Calculated properties

* Hf<sub>2</sub>Rh<sub>6</sub>C (Fm-3m, no. 225): hybrid DFT (HSE06) calculated band gap E<sub>g</sub> 0.00 eV
* LuRuSn (P4/nmm, no. 129): PBEsol+SOC calculated band gap E<sub>g</sub> 0.00 eV
* LaAuSn (P6<sub>3</sub>mc, no. 186), +1% biaxial strain in the (0001) plane: vdW-DF calculated band gap E<sub>g</sub> 0.00 eV
* SrMgPdSi<sub>2</sub> (F222, no. 22): hybrid DFT (HSE06) calculated band gap E<sub>g</sub> 0.00 eV
* CGeSi3 (R3m): hybrid DFT (HSE06) calculated band gap E<sub>g</sub> 0.00 eV
* B2 BaTe: TASK calculated band gap E<sub>g</sub> 2.01 eV
* Mg2Cd3S4Se (R3m): TASK calculated band gap E<sub>g</sub> 2.75 eV
* rock-salt HfN (Fm-3m, no. 225), +1.2% uniaxial strain along [111]: hybrid DFT (HSE06) calculated band gap E<sub>g</sub> 0.00 eV [experiment: unstrained HfN (Fm-3m): band gap = 0 eV (a metal, no gap)]
* Cs<sub>2</sub>PtSTe (Imm2, no. 44): hybrid DFT (HSE06) calculated band gap E<sub>g</sub> 2.02 eV
* ZrFeRhGa (F-43m, no. 216): LDA (VWN) calculated band gap E<sub>g</sub> 0.00 eV
* Nb<sub>2</sub>W (I4/mmm, no. 139): HISS calculated band gap E<sub>g</sub> 0.00 eV
* Mn2SnSe4 (Cmmm): HISS calculated band gap E<sub>g</sub> 1.23 eV
* Ce<sub>3</sub>GaN (Pm-3m, no. 221): HISS calculated band gap E<sub>g</sub> 0.00 eV
* C<sub>4</sub>Te<sub>6</sub> (P2<sub>1</sub>/c, no. 14): GW (G₀W₀@HSE06) calculated band gap E<sub>g</sub> 1.21 eV
* Mg<sub>3</sub>PBr<sub>3</sub> (Pm, no. 6): HSE03 calculated band gap E<sub>g</sub> 2.65 eV
* Cs<sub>2</sub>MgI<sub>2</sub>Cl<sub>2</sub> (I4/mmm, no. 139), -1.5% uniaxial strain along [100]: HISS calculated band gap E<sub>g</sub> 5.04 eV
* MgScPtAu (F-43m, no. 216): r²SCAN-L calculated band gap E<sub>g</sub> 0.00 eV
* InHF<sub>2</sub> (C2/m, no. 12): hybrid DFT (HSE06) calculated band gap E<sub>g</sub> 3.25 eV
* Rb<sub>2</sub>SeCl<sub>4</sub>Br<sub>2</sub> (I4/mmm, no. 139): hybrid DFT (HSE06) calculated band gap E<sub>g</sub> 2.71 eV
* L21 Co<sub>2</sub>FeAl, +1.5% uniaxial strain along [111], other dimensions held: hybrid DFT (HSE06) calculated band gap E<sub>g</sub> 0.00 eV
* In<sub>3</sub>Al<sub>2</sub>P<sub>3</sub>As<sub>2</sub> (R3m, no. 160), at 1.5 GPa: TASK calculated band gap E<sub>g</sub> 1.92 eV
* Zn7S3Te4 (Imm2): TASK calculated band gap E<sub>g</sub> 1.99 eV
* GeHf<sub>2</sub>Te<sub>3</sub> (P-3m1, no. 164): hybrid DFT (HSE06) calculated band gap E<sub>g</sub> 0.00 eV
* Sn<sub>5</sub>GeSi<sub>4</sub>C<sub>2</sub> (Cm, no. 8), +1% biaxial strain in the (001) plane: hybrid DFT (HSE06) calculated band gap E<sub>g</sub> 0.00 eV
* SrZn<sub>2</sub>Cl<sub>4</sub>F<sub>2</sub> (C2/m, no. 12): MS0 calculated band gap E<sub>g</sub> 4.70 eV
* CaMg<sub>2</sub>Cd<sub>2</sub> (I4/mmm, no. 139), on the lattice of CaMg2Zn2: hybrid DFT (HSE06) calculated band gap E<sub>g</sub> 0.00 eV
* NaScO<sub>2</sub> (I-42d, no. 122): AK13 calculated band gap E<sub>g</sub> 6.00 eV
* InGa<sub>5</sub>P<sub>3</sub>As<sub>3</sub> (P3m1, no. 156): DFT (r2SCAN) calculated band gap E<sub>g</sub> 0.67 eV
* MgCd<sub>2</sub>S<sub>2</sub>Se (I-4m2, no. 119), +0.8% biaxial strain in the (001) plane: DFT (r2SCAN) calculated band gap E<sub>g</sub> 1.88 eV
* In2AlGaSe4 (P1): hybrid DFT (HSE06) calculated band gap E<sub>g</sub> 1.22 eV
* Ca<sub>2</sub>PF (Pmmn, no. 59), +3% biaxial strain in the (001) plane: hybrid DFT (HSE06) calculated band gap E<sub>g</sub> 2.09 eV
* NaICl6 (R-3): hybrid DFT (HSE06) calculated band gap E<sub>g</sub> 3.41 eV